LAK with a full core hole on r2SCAN geometries gives an O atom (neighbours Ga at 1.82 Å (which has 4 O), Zn at 1.94 Å (4 O), In at 2.04 Å (4 O)) in low-density a-InGaZnO4 (ρ = 4.75 g/cm³) (undefected host, quenched structure no. 2, broadening width 1 eV, energies corrected to reproduce the experimental peak in ZnO) (remark: such values missed their lab check; a learned potential made the glass) an O K-edge XANES onset energy at σ = 0.25 Mb of 531.58 eV, a spectral centroid E_c of the oxygen K-edge absorption in the range 528 to 548 eV of 538.55 eV, a location of the 1st of 2 maxima in the O K-edge absorption cross-section of 537.2 eV and an energy position of oxygen K-edge XANES peak 2 of 2 of 542.2 eV.